{"compound": "one V atom on suspended single-layer 1H-MoS2 with a vacancy cluster of one Mo plus three nearest-neighbour S atoms, cut from the top face", "method": "HSE06+rVV10 on r2SCAN+rVV10 geometries", "remark": "the same calculation in r2SCAN+rVV10 missed its lab check", "binding energy at the most stable site, relative to the free atom (positive = bound) [eV]": 5.78, "relative energy of the deepest site (zero: adatom on pristine sheet) [eV]": -3.77}
{"compound": "single Sn atom on Se-deficient freestanding monolayer 1T-HfSe2, one Se atom removed from the top surface", "method": "HSE06+rVV10 on r2SCAN+rVV10 geometries", "remark": "the same calculation in r2SCAN+rVV10 missed its lab check", "binding energy at the most stable site, relative to the free atom (positive = bound) [eV]": 3.08, "energy of the transition state for crossing the sheet, with the free atom as zero [eV]": 0.06, "relative energy of the deepest site (zero: adatom on pristine sheet) [eV]": -1.13, "energy change from an adatom on the pristine sheet to the transition state for crossing the sheet [eV]": 2.02}